At the LAK on r2SCAN geometries level, an O atom (bonded to 1 In, 1 Ga and 2 Zn; 2.41 Å from the defect) at an O vacancy with one H 2.7 Å away (charge -1; as H on metal; the missing O was bonded to 2 In and 2 Zn; the metals nearest to the vacant site are In at 1.7 Å, Zn at 1.9 Å, In at 2.0 Å, Zn at 2.7 Å and Ga at 3.6 Å) in amorphous mixed oxide of indium, gallium and zinc in the atomic proportions 5:1:6 (remark: such values missed their lab check; a learned potential made the glass; it may ionize in a larger cell; metals trap two of the electrons, and in HSE06 such forms are almost never as stable as charge +1) shows a quadrupole coupling C_Q of ¹⁷O of 2.05 MHz. At the r²SCAN level, an O atom (bonded to 3 Ga; 3.83 Å from the defect) at interstitial H (charge -1; as H on metal; nearest metals Ga at 1.5 Å, Zn at 2.2 Å, Ga at 2.7 Å, Ga at 3.0 Å and Ga at 3.3 Å) in a-Ga-Zn-O (cation ratio Ga:Zn = 5:1) (remark: such values missed their lab check; a learned potential made the glass; usually not the lowest form at this charge; includes a lasting rearrangement of the glass) shows a quadrupole coupling C_Q of ¹⁷O of 5.49 MHz and a field-gradient asymmetry η of 0.38. At the LAK on r2SCAN geometries level, an O atom (of a hydroxyl; neighbours Zn at 1.99 Å (which has 4 O), Zn at 2.01 Å (4 O), Zn at 2.03 Å (5 O); H at 0.985 Å; 0.99 Å from the defect) at interstitial H (charge +1; as a hydroxyl; nearest metals Zn at 2.4 Å, Zn at 2.4 Å, Zn at 2.4 Å, Ga at 2.6 Å and Zn at 2.8 Å) in a-Ga-Zn-O (cation ratio Ga:Zn = 1:2) (remark: such values missed their lab check; a learned potential made the glass; includes a lasting rearrangement of the glass) shows a quadrupole coupling C_Q of ¹⁷O of -5.53 MHz and a field-gradient asymmetry η of 0.25. At the r²SCAN level, an O atom (bonded to 1 In and 3 Zn; 3.55 Å from the defect) at an O vacancy (charge +2; the missing O was bonded to 1 In and 3 Zn; nearest metals Zn at 2.1 Å, Zn at 2.1 Å, In at 2.5 Å, Zn at 2.8 Å and In at 3.3 Å) in a-In-Zn-O (cation ratio In:Zn = 1:3) (remark: such values missed their lab check; a learned potential made the glass) shows a quadrupole coupling C_Q of ¹⁷O of -1.09 MHz and a field-gradient asymmetry η of 0.82. According to r²SCAN, an O atom (bonded to 2 In and 2 Zn at 1.93 to 2.30 Å) (the lower in coupling of 2 such) in a-In-Zn-O (cation ratio In:Zn = 1:2) (pristine structure from quench run 4) (remark: such values missed their lab check; a learned potential made the glass) has a quadrupole coupling C_Q of ¹⁷O of 2.08 MHz and a field-gradient asymmetry η of 0.52. According to LAK on r2SCAN geometries, an O atom (bonded to 1 In and 2 Ga; 3.16 Å from the defect) at interstitial H (charge +1; as a hydroxyl; nearest metals Ga at 2.4 Å, In at 2.6 Å, In at 2.7 Å, In at 2.9 Å and Ga at 3.1 Å) in a-In-Ga-O (cation ratio In:Ga = 1:2) (remark: such values missed their lab check; a learned potential made the glass) has a quadrupole coupling C_Q of ¹⁷O of 3.29 MHz. According to LAK on r2SCAN geometries, an O atom (bonded to 4 In; 2.90 Å from the defect) at an O vacancy holding two H (charge +2; as one H on metal and a hydroxyl; the missing O was bonded to 4 In; nearest metals In at 2.2 Å, In at 2.2 Å, In at 2.2 Å, In at 2.7 Å and In at 3.8 Å) in a-In-Ga-O (cation ratio In:Ga = 3:1) (remark: such values missed their lab check; a learned potential made the glass) has a quadrupole coupling C_Q of ¹⁷O of -1.91 MHz. According to HSE06 on r2SCAN geometries, an O atom (bonded to 2 Ga and 2 Zn; 3.29 Å from the defect) at an O vacancy (charge 0; the missing O was bonded to 2 Ga and 1 Zn; nearest metals Ga at 1.4 Å, Zn at 1.8 Å, Ga at 2.0 Å, Zn at 3.1 Å and Zn at 3.2 Å) in a-Ga-Zn-O (cation ratio Ga:Zn = 1:1) (remark: such values missed their lab check; a learned potential made the glass) has a quadrupole coupling C_Q of ¹⁷O of 2.66 MHz. At the r²SCAN level, an O atom (bonded to 2 Ga and 1 Zn; 2.49 Å from the defect) at an O vacancy (charge +2; the missing O was bonded to 2 Ga and 1 Zn; nearest metals Ga at 1.6 Å, Ga at 2.0 Å, Zn at 2.4 Å, Ga at 3.3 Å and Zn at 3.3 Å) in amorphous In-Ga-Zn oxide (In:Ga:Zn = 1:3:6) (remark: such values missed their lab check; a learned potential made the glass; includes a lasting rearrangement of the glass) shows a quadrupole coupling C_Q of ¹⁷O of 4.81 MHz and a field-gradient asymmetry η of 0.34. According to r²SCAN, an O atom (bonded to 1 In and 2 Ga; 2.65 Å from the defect) at an O vacancy holding one H (charge -1; as H on metal; the missing O was bonded to 1 In and 2 Zn; nearest metals Zn at 1.8 Å, In at 1.9 Å, Zn at 1.9 Å, In at 3.1 Å and Ga at 3.5 Å) in amorphous mixed oxide of indium, gallium and zinc in the atomic proportions 3:1:2 (remark: such values missed their lab check; a learned potential made the glass; it may ionize in a larger cell; metals trap two of the electrons, and in HSE06 such forms are almost never as stable as charge +1) has a quadrupole coupling C_Q of ¹⁷O of 4.65 MHz and a field-gradient asymmetry η of 0.65. According to r²SCAN, an O atom (bonded to 2 In and 1 Ga; 3.23 Å from the defect) at interstitial H (charge -1; as H on metal; nearest metals In at 1.8 Å, Ga at 1.9 Å, Zn at 2.5 Å, Zn at 3.2 Å and In at 3.3 Å) in amorphous mixed oxide of indium, gallium and zinc in the atomic proportions 2:1:3 (remark: such values missed their lab check; a learned potential made the glass; usually not the lowest form at this charge; includes a lasting rearrangement of the glass) has a quadrupole coupling C_Q of ¹⁷O of 3.27 MHz and a field-gradient asymmetry η of 0.68. According to r²SCAN, an O atom (bonded to 2 Ga and 1 Zn at 1.82 to 1.90 Å) in a-Ga-Zn-O (cation ratio Ga:Zn = 2:1) (pristine structure from quench run 8) (remark: such values missed their lab check; a learned potential made the glass) has a quadrupole coupling C_Q of ¹⁷O of 5.52 MHz and a field-gradient asymmetry η of 0.31. At the LAK on r2SCAN geometries level, an O atom (bonded to 3 In and 1 Zn; 2.54 Å from the defect) at interstitial H (charge -1; as a hydroxyl; nearest metals In at 2.4 Å, Zn at 2.4 Å, In at 2.5 Å, Ga at 2.6 Å and In at 3.1 Å) in amorphous mixed oxide of indium, gallium and zinc in the atomic proportions 3:2:1 (remark: such values missed their lab check; a learned potential made the glass; metals trap two of the electrons, and in HSE06 such forms are almost never as stable as charge +1) shows a quadrupole coupling C_Q of ¹⁷O of 1.71 MHz. At the HSE06 on r2SCAN geometries level, an O atom (bonded to 3 In and 1 Ga; 3.29 Å from the defect) at interstitial H (charge +1; as a hydroxyl; nearest metals Zn at 2.5 Å, Ga at 2.5 Å, Zn at 2.5 Å, In at 2.7 Å and In at 2.7 Å) in amorphous mixed oxide of indium, gallium and zinc in the atomic proportions 2:1:2 (remark: such values missed their lab check; a learned potential made the glass; includes a lasting rearrangement of the glass) shows a quadrupole coupling C_Q of ¹⁷O of 2.10 MHz. At the r²SCAN level, an O atom (bonded to 2 In and 2 Zn at 1.96 to 2.23 Å) in amorphous In-Zn oxide (In:Zn = 2:1) (defect-free, quenched sample 4) (remark: such values missed their lab check; a learned potential made the glass) shows a quadrupole coupling C_Q of ¹⁷O of 1.93 MHz and a field-gradient asymmetry η of 0.62. According to HSE06 on r2SCAN geometries, an O atom (bonded to 2 In and 1 Ga; 2.49 Å from the defect) at an O vacancy (charge +2; the missing O was bonded to 1 In, 2 Ga and 1 Zn; nearest metals Zn at 2.2 Å, Ga at 2.3 Å, Ga at 2.3 Å, In at 2.5 Å and Ga at 3.3 Å) in amorphous mixed oxide of indium, gallium and zinc in the atomic proportions 2:3:1 (remark: such values missed their lab check; a learned potential made the glass; includes a lasting rearrangement of the glass) has a quadrupole coupling C_Q of ¹⁷O of 4.96 MHz. According to HSE06 on r2SCAN geometries, an O atom (bonded to 2 In, 1 Ga and 1 Zn; 2.71 Å from the defect) at an O vacancy holding one H (charge -1; as H on metal; the missing O was bonded to 2 In and 1 Ga; nearest metals In at 2.0 Å, Ga at 2.2 Å, In at 2.3 Å, In at 3.4 Å and Ga at 3.6 Å) in amorphous In-Ga-Zn oxide (In:Ga:Zn = 3:1:1) (remark: such values missed their lab check; a learned potential made the glass; metals trap two of the electrons, and in HSE06 such forms are almost never as stable as charge +1) has a quadrupole coupling C_Q of ¹⁷O of 4.40 MHz. At the LAK on r2SCAN geometries level, an O atom (neighbours Ga at 1.81 Å (which has 4 O), Ga at 1.85 Å (4 O), Ga at 2.01 Å (4 O); 2.46 Å from the defect) at an O vacancy with one H 2.1 Å away (charge -1; as H on metal; the missing O was bonded to 3 Ga; the metals nearest to the vacant site are Ga at 1.4 Å, Ga at 1.6 Å, Ga at 2.2 Å, Ga at 3.2 Å and Ga at 3.6 Å) in amorphous Ga2O3 (remark: such values missed their lab check; a learned potential made the glass; metals trap two of the electrons; the sign means little, as η is near 1) shows a quadrupole coupling C_Q of ¹⁷O of -4.74 MHz and a field-gradient asymmetry η of 0.93. According to LAK on r2SCAN geometries, an O atom (of a hydroxyl; neighbours In at 2.17 Å (which has 5 O), In at 2.26 Å (6 O), Zn at 2.26 Å (5 O); H at 0.971 Å; 0.97 Å from the defect) at interstitial H (charge +1; as a hydroxyl; nearest metals In at 2.6 Å, Zn at 2.7 Å, In at 2.8 Å, Zn at 2.9 Å and In at 3.0 Å) in amorphous mixed oxide of indium, gallium and zinc in the atomic proportions 1:2:1 (remark: such values missed their lab check; a learned potential made the glass) has a quadrupole coupling C_Q of ¹⁷O of -7.07 MHz and a field-gradient asymmetry η of 0.71. At the LAK on r2SCAN geometries level, an O atom (bonded to 4 In; 3.98 Å from the defect) at an O vacancy holding one H (charge +1; as H on metal; the missing O was bonded to 3 In and 1 Ga; nearest metals In at 2.2 Å, In at 2.2 Å, In at 2.2 Å, Ga at 2.3 Å and Ga at 4.0 Å) in a-In-Ga-O (cation ratio In:Ga = 2:1) (remark: such values missed their lab check; a learned potential made the glass) shows a quadrupole coupling C_Q of ¹⁷O of 1.55 MHz. According to HSE06 on r2SCAN geometries, an O atom (bonded to 1 In and 3 Zn; 3.71 Å from the defect) at an O vacancy holding two H (charge +2; as one H on metal and a hydroxyl; the missing O was bonded to 4 Zn; nearest metals Zn at 1.9 Å, Zn at 2.0 Å, Zn at 2.2 Å, Zn at 2.4 Å and Zn at 2.7 Å) in a-In-Zn-O (cation ratio In:Zn = 1:5) (remark: such values missed their lab check; a learned potential made the glass) has a quadrupole coupling C_Q of ¹⁷O of 2.71 MHz. At the LAK on r2SCAN geometries level, an O atom (bonded to 1 In and 2 Ga; 3.87 Å from the defect) at an O vacancy holding one H (charge -1; as H on metal; the missing O was bonded to 3 In and 1 Zn; nearest metals Zn at 2.1 Å, In at 2.3 Å, In at 2.5 Å, In at 2.5 Å and In at 2.8 Å) in amorphous InGaZnO4 of low density (5.53 g/cm³) (remark: such values missed their lab check; a learned potential made the glass; it may ionize in a larger cell; metals trap two of the electrons, and in HSE06 such forms are almost never as stable as charge +1) shows a quadrupole coupling C_Q of ¹⁷O of 5.06 MHz. At the r²SCAN level, an O atom (neighbours Zn at 1.97 Å (which has 4 O), Zn at 2.03 Å (4 O), Zn at 2.03 Å (4 O), Zn at 2.12 Å (4 O); 2.58 Å from the defect) at interstitial H (charge -1; as H on metal; nearest metals Zn at 1.5 Å, Zn at 2.0 Å, Zn at 2.7 Å, Zn at 2.8 Å and Zn at 3.0 Å) in a-Ga-Zn-O (cation ratio Ga:Zn = 1:5) (remark: such values missed their lab check; a learned potential made the glass; usually not the lowest form at this charge) shows a quadrupole coupling C_Q of ¹⁷O of 4.52 MHz and a field-gradient asymmetry η of 0.28. At the LAK on r2SCAN geometries level, an O atom (bonded to 3 In; 3.43 Å from the defect) at an O vacancy (charge +2; the missing O was bonded to 3 In; nearest metals In at 2.2 Å, In at 2.3 Å, In at 2.4 Å, In at 3.1 Å and In at 3.2 Å) in amorphous In2O3 (a-In2O3) (remark: such values missed their lab check; a learned potential made the glass) shows a quadrupole coupling C_Q of ¹⁷O of 4.26 MHz.